DFT results

| Crystal | Symmetry | System | Theory | Remark | Result |
|---|---|---|---|---|---|
| V₂EuO₂F₈ | P1̄ | - | r2SCAN+rVV10 | - | computed layer band gap 0.00 eV; computed layer gap of one spin 4.63 eV |
| SnPt₄Ni₃ | I4/mmm | (101) face, a half layer of Sn termination above Pt | r2SCAN | - | work function 4.81 eV |
| xenotime-type scandium arsenate | - | (110) face, 2 O termination above ScAs, from the bulk band edges | r2SCAN | - | electron affinity 3.85 eV |
| AlAuV | P4/nmm | (001) face, Au termination above Al | r2SCAN | - | outer atoms move out from slab middle (Au) -0.05 Å |
| Hf₀.₃₆₇Ti₀.₆₃₃S₃ | P2₁/m | disordered solid solution | r2SCAN+rVV10 | - | volume 19.3 Å³/atom |
| YPdIn | P-62m | In and Pd on each other's sites, charge: 0 | r2SCAN | - | energy to exchange two nearby atoms 1.18 eV |
| NbTaCu₆S₈ | P4̄m2 | (110) face, a half layer of Cu termination above 4 S, from the bulk band edges | HSE06 | - | electron affinity 2.59 eV |
| barium magnesium fluoride | Cmc2₁ | Hᵢ | HSE06 | - | transition level above valence band (+1/-1) 6.51 eV; transition level below conduction band (+1/-1) 2.81 eV |
| Bi₄Ni₄Hf₃ | I4̄2m | Te_Bi, 4c site (0, 0.5, 0), most favorable growth conditions for this defect | r2SCAN with HSE06 band edges | further charges may be stable | formation energy with Fermi level at valence band top (charge +1) -0.02 eV; formation energy with Fermi level at valence band top (charge 0) 0.53 eV |
| CuYS₂ | Pnma | Cr_Cu | HSE06 | - | transition level above valence band (+1/0) 0.95 eV; transition level below conduction band (+1/0) 1.72 eV |
| Zn₈TeSe₇ | F4̄3m | Seᵢ, at the allowed chemical potentials that minimize its formation energy | r2SCAN with HSE06 band edges | - | formation energy with Fermi level in mid gap 2.71 eV |
| magnesium tin nitride | I4̄2d | Sb_Sn | r2SCAN with HSE06 band edges | - | transition level above valence band (+1/0) 2.15 eV; transition level below conduction band (+1/0) 0.03 eV |